DFT results

In (indium metal) (Cmce, no. 64)
functional: DFT (PBEsol)
remark: doubtful
ρ: 6.729 g cm⁻³
measured: In (I4/mmm): density 7.286 g/cm³ (298 K)

hexagonal cupric selenide, +2% biaxial strain in the (0001) plane
functional: DFT (PBEsol)
density of states within about 0.4 eV of the Fermi energy: 0.372 states/eV per atom
strain-induced change in total energy: 9.377 meV atom⁻¹
direction-averaged in-plane stress σip (positive for tension): 3.790 GPa

ordered Hf0.25Ti0.75Si (Pm, no. 6), -3% uniaxial strain along [100]
functional: DFT (PBEsol)
a: 4.884 Å
length of lattice vector b: 3.672 Å
c: 6.631 Å
ρ: 6.067 g cm⁻³
mean nearest-neighbour (NN) spacing: 2.469 Å
minimum first-shell distance around Hf: 2.560 Å

In5ScN6 (P31m)
functional: DFT-LDA
cell volume per atom: 15 Å3/atom

SrMn2As2 (P-3m1, no. 164)
functional: r2SCAN meta-GGA
remark: not the ground state
net magnetic moment μ: 1.3 Bohr magnetons per atom

PbSnZr2O6 (P4/mmm)
functional: revTPSS
remark: doubtful
CBM effective mass: 0.25 m₀

Gd2Fe17B2 (C2/m, no. 12)
functional: PBE+U
a: 9.692 Å
length of lattice vector b: 8.672 Å
c: 6.516 Å
interaxial angle β in the conventional cell: 98.50 °

InAgO (P4/mmm, no. 123)
functional: DFT-LDA
density of states within about 0.2 eV of the Fermi energy: 0.170 states/eV per atom
mean Fermi speed: 6.617 10⁵ m/s

AuLi2AsTe4 (P-42m, no. 111), -0.8% biaxial strain in the (110) plane
functional: SevenNet-0 (machine-learned potential)
strain-induced change in total energy: 0.195 meV atom⁻¹
direction-averaged in-plane stress σip (positive for tension): -0.128 GPa

InGaO3 (R-3, no. 148), +2.4% biaxial strain in the (0001) plane
functional: WC
CBM effective mass: 0.16 m₀

Ag2NiSn (Fm-3m, no. 225), at 12 GPa
functional: PET-OMat-S (machine-learned potential)
cell volume per atom: 16 Å3/atom

SrSc2SnO6 (R32, no. 155), at 4 GPa
functional: DFT (PBE)
cell volume per atom: 13 Å3/atom